[LDA on r²SCAN+rVV10 geometries] unsupported 6-cation-layer HfO2 (001) slab cleaved from the monoclinic P21/c phase, with 4 H2O taken up on each face per 26 Å² cell (remark: not checked against measurements): energy measured from the monoclinic (P21/c) bulk and a reservoir of free H2O at 0 K = -484.8 meV per cation
[DFT (r2SCAN)] an O vacancy holding one H in amorphous In-Ga-Zn oxide (In:Ga:Zn = 5:1:3), charge +1, with H bonded to Zn at 1.70 Å, In at 1.94 Å, and 2.61 Å from the nearest O (remark: a learned potential made the glass; this method's wavenumbers just missed their lab check): highest harmonic vibrational frequency of H = 1418 cm⁻¹, Bader charge of H = -0.43 e